First-principles data

[r2SCAN meta-GGA] Al2NP (P3m1), (11-20) surface, 5.2 Å film (remark: doubtful: it includes the strain energy of another functional's geometry): surface formation energy = 0.80 J m⁻²
[DFT (PBEsol)] InGaAsSb (R3m), (112̄0) surface plane, film thickness 6.5 Å: surface formation energy = 0.45 J m⁻²
[DFT (PBEsol)] KBrF₆ (R3̄), (112̄0) surface plane, film thickness 11.3 Å: surface formation energy = 0.05 J m⁻²
[DFT (PBEsol)] W2GeSi3 (Cmmm), (010) surface, 11.9 Å film: surface formation energy = 2.43 J m⁻²
[revPBE] iron nickel boride (FeNiB₂) (P2₁/m), (010) surface plane, film thickness 9.0 Å (remark: doubtful: it includes the strain energy of another functional's geometry): surface formation energy = 2.70 J m⁻²
[r2SCAN meta-GGA] InGaS3 (C2/m), (001) surface, 14.0 Å film: surface formation energy = 0.76 J m⁻²
[DFT (PBE)] rock salt SnSe (Fm3̄m), (001) surface plane, film thickness 8.9 Å (remark: doubtful: it includes the strain energy of another functional's geometry): surface formation energy = 0.19 J m⁻²
[r²SCAN+rVV10] GaAl₃P₃As (R3m), (112̄0) surface plane, film thickness 9.7 Å (remark: doubtful: it includes the strain energy of another functional's geometry): surface formation energy = 1.09 J m⁻²
[EAM (force field)] B2 CoTi (Pm3̄m), (110) surface plane, film thickness 10.5 Å: surface formation energy = 1.70 J m⁻²
[DFT (PBEsol)] GaSb-I, (110) surface plane, film thickness 6.6 Å (remark: doubtful: it includes the strain energy of another functional's geometry): surface formation energy = 0.60 J m⁻²
[PET-MAD-S 1.6 (machine-learned potential)] CaPbF4 (P21/m), (010) surface, 5.6 Å film: surface formation energy = 0.58 J m⁻²
[WC] CdSn2Te3 (P-3m1), (10-10) surface, 15.5 Å film: surface formation energy = 0.44 J m⁻²
[MEAM (force field)] CoCu₄ intermetallic (C2/m), (100) surface plane, film thickness 7.3 Å: surface formation energy = 1.44 J m⁻²
[DFT (PBE)] rubidium scandium oxide (RbScO₂) (R3̄m), (112̄0) surface plane, film thickness 4.8 Å (remark: doubtful: it includes the strain energy of another functional's geometry): surface formation energy = 0.83 J m⁻²
[BLYP] ThSi2-type BaGe₂, (110) surface plane, film thickness 5.0 Å (remark: doubtful: it includes the strain energy of another functional's geometry): surface formation energy = 0.27 J m⁻²
[DFT (PBEsol)] tungsten nitride (WN) (P6₃mc), (101̄0) surface plane, film thickness 10.0 Å: surface formation energy = 1.38 J m⁻²
[PET-OMat-S (machine-learned potential)] HfZrNi₂Sn₂ intermetallic (R3m), (112̄0) surface plane, film thickness 6.4 Å: surface formation energy = 1.76 J m⁻²
[rigid-ion Morse (force field)] SnGeO₄ (P4̄2₁m), (001) surface plane, film thickness 12.2 Å: surface formation energy = 2.82 J m⁻²
[DFT-LDA] potassium nickel selenide (KNi₂Se₂) (I4/mmm), (100) surface plane, film thickness 3.9 Å (remark: doubtful: it includes the strain energy of another functional's geometry): surface formation energy = 0.47 J m⁻²
[r2SCAN meta-GGA] beta-Sn₃N₄, (0001) surface plane, film thickness 3.4 Å: surface formation energy = 0.99 J m⁻²
[PET-MAD-S 1.6 (machine-learned potential)] NaSi₂N₃ (Cmc2₁), (110) surface plane, film thickness 14.3 Å: surface formation energy = 1.54 J m⁻²
[DFT (PBE)] ruthenium gallium phosphide (Ru₂GaP) (P2₁), (100) surface plane, film thickness 9.5 Å: surface formation energy = 1.89 J m⁻²
[DFT (PBEsol)] lead tin selenide (PbSn₄Se₅) (I4/mmm), (100) surface plane, film thickness 4.2 Å: surface formation energy = 0.25 J m⁻²
[PET-OMAD-S (machine-learned potential)] WGeSn (C2/m), (100) surface, 13.0 Å film: surface formation energy = 1.13 J m⁻²